DFT results

At the RPBE//rev-vdW-DF2 level, CH$_{3}$NCH$_{2}$* on Mo$_{3}$Si(110) (Si-terminated) with 8.9 C per nm² pre-adsorbed (1.35 nm² surface supercell) (remark: the same calculation in rev-vdW-DF2 missed its lab check on clean surfaces; the surface itself rearranges; may include a further rebuilding of the surface) shows a binding energy to the surface (negative if bound) of -0.59 eV and a coverage-induced change in adsorption energy from the clean surface (positive if weaker) of 0.10 eV.